Computed values

PBE predicts that Bi at the Se position (site 1 of 3) in ordered PbSn2S1.5Se1.5 (space group No. 6) (1 in 6) has a computed energy separation between the highest filled and lowest empty states of 0.000 eV.
PBE+D3 gives In at the Mg position in Bi2Mg2Ca (space group No. 164) (1 in 12) a computed energy separation between the highest filled and lowest empty states of 0.000 eV.
vdW-DF-cx predicts that O at the N position (site 1 of 2) in beta-Si3N4 (1 in 16) has a computed energy separation between the highest filled and lowest empty states of 0.000 eV.
WC predicts that Fe substituting for Co in NbCoSn (space group I-4m2) (under -1.5% of biaxial strain in the (001) plane, 1 in 8) has a computed energy separation between the highest filled and lowest empty states of 0.000 eV.
LDA gives F substituting for O (next to 1 Ge and 2 Sn) in SnGeO4 (space group Cmmm) (1 in 16) a computed energy separation between the highest filled and lowest empty states of 0.000 eV.
HSE06 predicts that N at the O position (next to 1 Hf, 1 Ti and 1 Zr) in ordered Hf0.5Zr0.25Ti0.25O2 (space group No. 21) (1 in 32) has a computed energy separation between the highest filled and lowest empty states of 2.375 eV, a cell spin magnetic moment of 1 Bohr magnetons and a maximum local spin moment of 0.600 Bohr magnetons.
BLYP predicts that In5GaN6 (space group P31m) has a computed energy separation between the highest filled and lowest empty states of 0.116 eV.
PBEsol gives SnSiGe2 (space group P3m1) a computed energy separation between the highest filled and lowest empty states of 0.023 eV.
PBE+D3 predicts that Ge at the Sb position in BiSbSeTe2 (space group No. 160) (1 in 7) has a computed energy separation between the highest filled and lowest empty states of 0.000 eV.
r²SCAN predicts that neutral Sb on the As site in In3PAsSb (space group No. 8) (36-atom cell) has a computed energy separation between the highest filled and lowest empty states of 0.198 eV.
r²SCAN gives MoW2Si6 (space group No. 21) a computed energy separation between the highest filled and lowest empty states of 0.026 eV.
PBEsol gives a neutral As monovacancy (site 2 of 5) in In6PAs5 (space group No. 1) (24-atom cell) (remark: doubtful: the moment doesn't fit the electron count, so bands are partly filled on this k-mesh) a computed energy separation between the highest filled and lowest empty states of 0.000 eV.
mBJ predicts that a neutral Sn monovacancy (6-fold site) in spinel Sn3N4 (space group No. 227) (28-atom cell) (remark: doubtful: the moment doesn't fit the electron count, so bands are partly filled on this k-mesh) has a computed energy separation between the highest filled and lowest empty states of 0.000 eV.
LDA gives Nb at the W position (site 1 of 3) in ordered W0.75Mo0.25O3 (space group No. 75) (1 in 6) a computed energy separation between the highest filled and lowest empty states of 0.000 eV.
B3LYP gives a neutral Cs monovacancy in NiMnCs2I6 (space group No. 164) (30-atom cell) a computed energy separation between the highest filled and lowest empty states of 0.705 eV, a cell spin magnetic moment of 8 Bohr magnetons and a maximum local spin moment of 4.370 Bohr magnetons.
PBE predicts that ZrWN2 (space group P3) has a computed energy separation between the highest filled and lowest empty states of 0.000 eV.
LDA predicts that Sb at the Te position (site 3 of 7) in ordered MoSe0.25Te1.75 (space group No. 156) (1 in 21) has a computed energy separation between the highest filled and lowest empty states of 0.000 eV.
PBE predicts that a neutral As monovacancy (site 7 of 8) in ordered Ga0.25Al0.75As (space group No. 6) (32-atom cell) has a computed energy separation between the highest filled and lowest empty states of 0.000 eV.
PBE predicts that Si at the Sb position (next to 3 Al and 1 In) in ordered In0.8Al0.2P0.6Sb0.4 (space group No. 8) (1 in 6) has a computed energy separation between the highest filled and lowest empty states of 0.000 eV.
r²SCAN+rVV10 gives Cu at the Zn position in zinc-blende ZnS (space group No. 216) (25% Cu) a computed energy separation between the highest filled and lowest empty states of 0.000 eV.
r²SCAN+D3(BJ) predicts that Nb at the Mo position (site 1 of 4) in ordered MoS0.75Se1.25 (space group No. 156) (1 in 12) has a computed energy separation between the highest filled and lowest empty states of 0.000 eV.
HSE03 gives laitakarite (Bi4Se3) (remark: doubtful: the step to a band edge, which was taken from another method's bands, may not hold here) a computed energy separation between the highest filled and lowest empty states of 0.141 eV.
rVV10 predicts that Bi4Sb2STe8 (space group No. 2) has a computed energy separation between the highest filled and lowest empty states of 0.076 eV.
PBEsol+D3 gives Bi at the S position (site 3 of 5) in ordered Hg0.2Zn0.8S (space group No. 8) (1 in 15) a computed energy separation between the highest filled and lowest empty states of 0.000 eV.